1. Zr8Sn4CN3 (P-3m1): DFT-r2SCAN volume 17.5 Å³ per atom
2. monoclinic Ba2O17P6 (P2_1): DFT-r2SCAN volume 14.2 Å³ per atom
3. rhombohedral B2CeCrO6 (R-3): r2SCAN+U volume 10.9 Å³ per atom
4. hexagonal InScZr6 (P-6m2): DFT-r2SCAN volume 23.0 Å³ per atom